First-principles data

Crystal & Symmetry & Case & Functional & Remark & Result \\
\hline
m-ZrO$_2$($\bar{1}$11), clean surface & - & etch step (*F)3(*O)2(*OH)ZrF → the surface without it + ZrF4(g) (ZrF4 leaving; once the site has reacted with 4 HF), 1.33 nm² supercell & r²SCAN+rVV10 & not checked against measurements & ΔE$_{rxn}$ (to separated products) 4.13 eV \\
amorphous In-Ga-Zn oxide (In:Ga:Zn = 2:1:1) & - & O atom (bonded to 1 In and 3 Zn; to 1 In and 4 Zn without the defect; 3.08 Å from the defect) at an O vacancy holding one H (charge -1; as H on metal; the missing O was bonded to 2 In and 1 Ga; nearest metals In at 1.9 Å, Ga at 2.1 Å, In at 2.3 Å, Zn at 2.7 Å and Zn at 3.2 Å) & r²SCAN & such values missed their lab check; a learned potential made the glass; it may ionize in a larger cell; metals trap two of the electrons, and in HSE06 such forms are almost never as stable as charge +1 & ¹⁷O NMR quadrupolar coupling parameter C_Q 1.72 MHz; asymmetry parameter η of the electric field gradient tensor 0.38 \\
the gas-phase reaction Zn(acac)2(AsH3) → Zn(acac)2 + AsH3 & - & acac: acetylacetonato & r²SCAN-D4//PBE0-D3(BJ) & not checked against measurements; a ligand is only loosely held & bond dissociation energy at 298 K (as an enthalpy) 10.8 kJ mol⁻¹ \\
bixbyite In2O3 & Ia-3 & N on O's site, charge -1, atom: In with 1 N at 2.14 Å and 5 O at 2.16 to 2.30 Å, 2.1 Å from the defect & PBEsol ΔSCF on r²SCAN geometries & such values missed their lab check, which had only other elements & In 3d binding energy shift with respect to the corresponding site in the pristine bulk -0.66 eV; ΔE$_B$(In 3d) relative to the perfect-crystal In site average -0.65 eV \\